Simulation summary

| Formula | Symmetry | System | Theory | Result |
|---|---|---|---|---|
| monoclinic Ti₄V₂Al₃N₃ | C2/c, No. 15 | - | DFT (r2SCAN) | N 2p electron count per atom (filled states) 4.1; DOS-weighted average of E − EF over occupied N 2p states -5.84 eV |
| V6CrFe2 | P-3m1 | - | DFT (r2SCAN) | interband ε2 at 0.5 eV 108; interband ε2 at 0.75 eV 75; interband ε2 at 1 eV 56; interband ε2 at 1.25 eV 42; interband ε2 at 1.5 eV 35; interband ε2 at 2 eV 28 |
| tetragonal Fe₂CoRhN | P4/mmm, No. 123 | - | DFT (r2SCAN) | shortest Co–N bond length 1.85 Å; shortest Fe–N bond length 1.94 Å; shortest Fe–Rh bond length 2.68 Å |
| tetragonal Hf₅IrZn₄ | P4/mmm, No. 123 | iridium-193 Mössbauer spectra | DFT (r2SCAN) | Ir Mössbauer shift δ (w.r.t. Ir metal) 1.64 mm/s |
| triclinic Hg₄InBr | P-1, No. 2 | - | DFT (r2SCAN) | ⟨q_Bader⟩(Hg) -0.02 e; ⟨q_Bader⟩(In) 0.68 e; ⟨q_Bader⟩(Br) -0.62 e |
| tetragonal CeIr₂B₂C | I4/mmm, No. 139 | - | DFT (r2SCAN) | largest magnetic moment from the spin density integrated over an atomic sphere 0.46 μB |
| orthorhombic HfZr₇ | Immm, No. 71 | - | DFT (r2SCAN) | CIE L* 81; redness (a*) 1; CIELAB b* 1; C* 2 |
| rhombohedral TiSbS₂ | R-3m, No. 166 | - | DFT (r2SCAN) | bulk modulus 74 GPa |